Calculated properties

Calculations on In5AlAsP3Sb2 (space group Pm) with MN15 (remark: doubtful: it includes the strain energy of another functional's geometry) yield a ΔE_mix vs. Pm In5AlP4Sb2 and Pm In5AlAs4Sb2 of -0.674 meV atom⁻¹.
Calculations on In5AlAs2P2Sb2 (space group Pm) with PBEsol yield a ΔE_mix vs. Pm In5AlP4Sb2 and Pm In5AlAs4Sb2 of 2.330 meV atom⁻¹.